{"formula": "monoclinic ClCsO₃", "sg": "P2₁/m", "case": "Se substitutional on Cl, 25% Se doping", "xc": "PBEsol", "calculated maximum bandgap in the neighbourhood of the Fermi energy [eV]": 4.520, "calculated energy separation between the highest filled and lowest empty states [eV]": 0.727}
{"formula": "orthorhombic SSe₃W₂", "sg": "Pmn2₁", "case": "neutral S-on-W antisite (next to 6 Se), 24-atom supercell, referenced to the pure elements", "xc": "rev-vdW-DF2", "energy of formation [eV]": 4.48}
{"formula": "monoclinic indium(III) bromide (InBr₃)", "sg": "C2/m", "case": "freestanding sheet, layer count 1", "xc": "LAK", "remark": "doubtful", "conduction-band effective mass [m₀]": 1.56}
{"formula": "(010)-oriented monoclinic AlAs₂In₂P surface", "sg": "Cm", "case": "8.3 Å thick layer", "xc": "PBE+D3(BJ)", "conduction band minimum below the vacuum level [eV]": 3.94}
{"formula": "orthorhombic GeO₄Sn", "sg": "Cmmm", "case": "N substitutional on O (next to 2 Ge and 1 Sn), 1 in every 16 substituted", "xc": "PBEsol", "energy of substitution [eV]": 4.31}
{"formula": "PdNiGe", "sg": "Pmn21", "case": "neutral Ge-on-Pd antisite (site 1 of 2), 24-atom cell, from the pure elements", "xc": "PBEsol", "energy of formation [eV]": 1.72}
{"formula": "tetragonal Sr-122 (SrFe₂As₂)", "sg": "I4/mmm", "case": "(101) surface plane, 3.7 Å thick layer", "xc": "r2SCAN", "remark": "doubtful: it includes the strain energy of another functional's geometry", "specific surface energy [J m⁻²]": 1.22}
{"formula": "monoclinic BiGeSbTe₄", "sg": "P2₁/m", "case": "freestanding sheet, layer count 1", "xc": "LDA", "calculated minimum vertical band gap [eV]": 0.927, "experiment": "bulk BiGeSbTe4 (trigonal, R-3m): band gap = 0.2 eV"}
{"formula": "trigonal AlAs₄Ga₃", "sg": "P3m1", "case": "neutral Ga monovacancy (site 3 of 3), supercell of 32 atoms", "xc": "PBEsol", "average outward displacement of the defect's nearest neighbors [Å]": -0.241, "max. displacement of host atoms [Å]": 0.316}
{"formula": "rhombohedral BiSbSnTe₄", "sg": "R3m", "case": "freestanding sheet, layer count 1", "xc": "r2SCAN+rVV10", "remark": "doubtful", "conduction band minimum below the vacuum level [eV]": 4.22}
{"formula": "cubic cobalt antimony sulfide (CoSbS)", "sg": "P2₁3", "case": "N substitutional on S, 1 in every 8 substituted", "xc": "rSCAN", "remark": "doubtful: it includes the strain energy of another functional's geometry", "energy of substitution [eV]": 3.37}
{"formula": "trigonal PbSSeZn", "sg": "P3m1", "xc": "LDA", "remark": "doubtful: the cell's symmetry or starting geometry may have kept it from a lower structure", "length of lattice vector a [Å]": 3.830, "unit-cell edge length c [Å]": 6.771, "D_calc [g/cm³]": 7.405, "avg. NN distance r_NN [Å]": 2.635, "shortest interatomic distance [Å]": 2.440}
{"formula": "rhombohedral GaSeTeTl", "sg": "R3m", "case": "freestanding sheet, 4-layer-thick film", "xc": "PET-MAD-S 1.6+D3(BJ) (machine-learned potential)", "cleavage energy [J m⁻²]": 0.33}
{"formula": "delafossite CuLaO₂", "case": "neutral Cu monovacancy, supercell of 32 atoms", "xc": "r2SCAN", "net magnetic moment of the simulation cell (spin only) [μ_B]": 1, "largest on-site spin moment [μ_B]": 0.145}
{"formula": "orthorhombic AlAsGaSb", "sg": "Pmm2", "case": "Fe substitutional on Ga, 25% Fe doping", "xc": "HSE06", "calculated energy separation between the highest filled and lowest empty states [eV]": 0.000, "largest on-site spin moment [μ_B]": 3.301}
{"formula": "rhombohedral GaInS₂", "sg": "R3m", "case": "freestanding sheet, 2-layer-thick film", "xc": "PBE0@PBE", "calculated minimum vertical band gap [eV]": 2.938}